Calculated properties

Cu1 Ni3 [Pm-3m, #221] by GGA-PBEsol -> νH 0.313, polycrystalline longitudinal sound velocity 5.981 km s⁻¹, speed of sound (shear waves, polycrystal) 3.119 km s⁻¹, Debye temperature (elastic) 473.4 K
Li1 N3 Si2 [Cmc21, #36], (110) facet, 13.8-Å-thick slab by PET-OMAD-S (machine-learned potential) -> specific surface energy 1.8 J/m²
phenacite-type germanium(IV) nitride, (0001) facet, 7.8-Å-thick slab by PBEsol+D3(BJ) (remark: doubtful: it includes the strain energy of another functional's geometry) -> specific surface energy 2.3 J/m²
InBeN [Cmce], (001) surface, 5.0 Å film by r2SCAN meta-GGA -> electron affinity χ 3.3 eV
Li7Pb2 [Cmmm], Cd substituting for Pb (next to 13 Li and 1 Pb), 1 in 8 by r2SCAN meta-GGA -> lattice parameter a 10.03 angstrom, cell parameter along the b axis 13.95 angstrom, lattice parameter c 4.745 angstrom, mean distance between the dopant and its 14 nearest neighbours 3.073 angstrom, per-atom volume change ΔV/V0 -0.336 %
chalcopyrite ZnSnP2 [I-42d], (110) surface, 4.0 Å film by GGA-PBEsol -> specific surface energy 0.7 J/m²
Al3 As1 P2 [P1, #1], Ge substituting for As (Ge_As) (site 1 of 2), site fraction 1/4 by RPBE (remark: doubtful: it includes the strain energy of another functional's geometry) -> substitutional energy 1.9 eV
MnP-type PdGe [Pnma], (010) surface, 5.3 Å film by r²SCAN+rVV10 (remark: doubtful: it includes the strain energy of another functional's geometry) -> specific surface energy 1.4 J/m²
Mo3 S4 Te4 Ti1 [P3m1, #156] by PBE+D3(BJ) -> lattice parameter a 3.342 angstrom, lattice parameter c 25.73 angstrom
wurtzite gallium(III) nitride [P63mc, #186], neutral N vacancy defect (Vac_N), Ga-rich environment, 36 atoms per supercell by PET-OMat-S (machine-learned potential) -> ΔEf 1.8 eV
Hf2 S4 Se2 Zr1 [C2/m, #12] by PBE+D3(BJ) -> calculated VBM–CBM gap 0.5 eV
Si3CGe2 [Cm], B substituting for C (site 2 of 2), 1 in 6 by rev-vdW-DF2 -> N(E) within ~0.4 eV of EF 0.084 states/eV per atom